Simulation summary

Rh in place of one Cu atom 1.8 Å below the Cu(100) surface | r²SCAN+rVV10 on rescaled rev-vdW-DF2 geometries (remark: the same calculation in rev-vdW-DF2 missed its lab check on pure metals) | Rh_Cu defect formation energy with chemical potentials from solid Rh and solid Cu 0.04 eV | segregation energy ΔE_seg referenced to a like site 5.4 Å beneath the surface (negative values favour this site) 0.06 eV
vacancy-compensated Y-doped Pca2₁ Hf0.5Zr0.5O2, Y on 12.5% of cation sites and vacancies on 3.12% of O sites, clamped to the polar phase's (111) plane at -2% biaxial strain, in its own lowest orientation, one quasi-random Hf14Zr14Y4O62 cell | r²SCAN+rVV10 | effective coordination of Y atoms 6.9 | average bond distance of Y to its bonded neighbors 2.279 Å | effective coordination of Hf atoms 6.5 | average bond distance of Hf to its bonded neighbors 2.112 Å | effective coordination of Zr atoms 6.6 | average bond distance of Zr to its bonded neighbors 2.134 Å